Simulation summary

Task: estimate the LAK on r2SCAN geometries result for an O atom (bonded to 2 In and 1 Ga; 2.89 Å from the defect) at interstitial H (charge +1; as a hydroxyl; nearest metals Ga at 2.4 Å, In at 2.6 Å, In at 2.7 Å, In at 2.9 Å and In at 3.1 Å) in amorphous In-Ga mixed oxide with a molar In-to-Ga ratio of 3:1 (remark: such values missed their lab check; a learned potential made the glass).
Answer: ¹⁷O quadrupolar coupling constant C_Q 5.83 MHz

Q: What does r²SCAN give for cleavage fracture on a (001) plane decorated with Al_Si substitutional defects in MoSi2 in I4/mmm (C11b structure, Al sheet of 2.44 nm⁻² or 1 per 4 primitive surface cells, uncharged cell, fracture plane between atomic layers spaced 1.33 Å, Si outermost on each face, relaxed cleaved surface carrying the Al)?
A: The work function (of the face with Al) is 4.23 eV.

Q: What does optB88-vdW//rev-vdW-DF2 give for AlH3(N(CH3)3) adsorbed on Ir(111) precovered with 3.1 acac per nm² (1.61 nm² cell, acac: acetylacetonate) (remark: the same calculation in rev-vdW-DF2 missed its lab check on clean surfaces; a bond is so stretched that an adsorbate may be little more than its pieces; the layer rearranges into a higher form than its reference, and a lower one may exist; an adsorbed state may be short-lived; it may split as it lands; the layer has a lower arrangement that the search missed; the search may have missed a lower arrangement of the layer)?
A: The Ead (negative = bound) is -3.33 eV.

Task: estimate the DD-RSH-CAM result for the point defect Ce_Zr in polar orthorhombic ZrO2 (remark: this charge state isn't settled).
Answer: d_min(Ce–O), q = +2 2.10 Å and Ce dopant offset from the lattice site at q = +2 0.19 Å

Q: What does DD-PBE0 on HSE06 geometries give for the (F_O–F_O) defect complex in HfO2 in Pca21 (charge +1, spin 1/2, on the O site with 3 Hf at a mean 2.10 Å and the O site with 3 Hf at a mean 2.10 Å, about C1 symmetry, nucleus: Hf with 7 O at 2.05 to 2.23 Å, 3.34 Å from the atom with the most spin) (remark: this charge is never the stable one; the electron may be partly the host's own)?
A: The N↑ − N↓ in the atom's Voronoi cell is 0.018 electrons.

Task: estimate the r2SCAN ΔSCF result for a Ga atom (neighbours O at 1.84, 1.84, 1.85 and 1.86 Å; nearest metal Zn at 3.02 Å; 2.39 Å from the defect) at interstitial H (charge +1; as a hydroxyl; nearest metals Ga at 2.4 Å, Zn at 2.5 Å, Ga at 3.1 Å, Ga at 3.2 Å and Ga at 3.3 Å) in a-InGaZnO (In:Ga:Zn = 1:4:1) (remark: not checked against measurements; a learned potential made the glass; includes a lasting rearrangement of the glass; without the cell's charged background, about 0.2 eV higher per unit of positive charge).
Answer: Ga 2p core-level binding energy shift relative to the Ga average in the defect-free film 0.51 eV

Task: estimate the transition-state theory on rev-vdW-DF2//r2SCAN+rVV10 result for the reaction N-H* + In(NMe2)3 → N-In(NMe2)2* + HNMe2 (first ligand exchange) on NH2/NH-terminated β-Si3N4(0001) (6.0 and 6.0 nm⁻², respectively) (1.50 nm² supercell) (remark: r2SCAN+rVV10 missed its lab check on barriers).
Answer: log10 surface reaction rate constant (s⁻¹, from the adsorbed state, 100 °C) 8.0, log10 surface reaction rate constant (s⁻¹, from the adsorbed state, 200 °C) 9.0, log10 surface reaction rate constant (s⁻¹, from the adsorbed state, 300 °C) 9.7 and log10 surface reaction rate constant (s⁻¹, from the adsorbed state, 400 °C) 10.2

Q: What does CCSD(T)//ωB97X-D3(BJ) give for the protonolysis reaction NbH3F2(g) + H2(g) → NbH4F(g) + HF(g) (remark: the same calculation in ωB97M-V missed its lab check on transition metals' reaction enthalpies)?
A: The heat of reaction ΔH at 298 K is 219.6 kJ/mol.

Q: What does r2SCAN+rVV10 give for free-standing TiO2(110) (α-PbO2-type parent phase, Pbcn, No. 60, thickness of 4 cation layers) (Miller indices referred to a 4.5 × 5.5 × 4.9 Å cell, 3 H2O adsorbed per 35 Å² surface cell on each side) (remark: not checked against measurements; some molecules are loosely bound and turn easily; sensitive to the arrangement of H)?
A: The expansion (+) or contraction (−) of the 1–2 cation layer spacing relative to bulk (numbering starts at the face with the higher vacuum level) is 0.0 %, the expansion (+) or contraction (−) of the 2–3 cation layer spacing relative to bulk (numbering starts at the face with the higher vacuum level) is 0.1 % and the expansion (+) or contraction (−) of the 3–4 cation layer spacing relative to bulk (numbering starts at the face with the higher vacuum level) is 0.1 %.

Q: What does HISS give for V_O with added H near the a-La2O3/a-SiO2 interface (1.6 Å into the a-SiO2 from interface 1) (remark: one site in one model; the defect moves or rebonds away from this site; the passivant doesn't stay bonded at the defect; an unsure charge correction; its depth differs with its charge; not checked against measurements)?
A: The H binding energy with EF at the valence band edge of a-La2O3 (free-atom reference, positive = bound) is 6.52 eV and the energy released on binding a free H atom, with the Fermi level at mid-gap of amorphous La2O3 is 3.85 eV.

Q: What does RPBE give for in-plane Cu diffusion at the Ir(111)/TiN(111) coincidence interface (N-terminated TiN) (near-coincidence 16:13 cell, rotated through 13.9°, TiN layer under 0.8% and 0.8% in-plane strain) (remark: the same calculation in r2SCAN missed its lab check; an idealized interface)?
A: The ΔE_seg (reference: most stable solute site in bulk Ir, negative = segregation favored) is -0.76 eV.

Task: estimate the transition-state theory on r2SCAN+rVV10 result for the etch step (*Si)GeCl3 + Cl(g) → *Si• + GeCl4(g) (Cl• breaking the last Ge-Si back bond, from the Ge side; once the site has reacted with 2 Cl2) on Si0.5Ge0.5(100) (2×1) reconstruction with one Cl on each atom of the dimers (initial Ge site coordination: 3 Cl at 2.17/2.17/2.17 Å + 1 Si at 2.52 Å, A_cell = 1.22 nm²) (remark: this method missed its lab check on barriers; includes the strain of a crowded layer; one random arrangement of the alloy; semilocal DFT tends to lower or remove radicals' barriers).
Answer: log10 k_ads→TS (s⁻¹) at 25 °C, adsorbed state as reactant 5.8, log10 k_ads→TS (s⁻¹) at 250 °C, adsorbed state as reactant 8.6 and log10 k_ads→TS (s⁻¹) at 600 °C, adsorbed state as reactant 10.1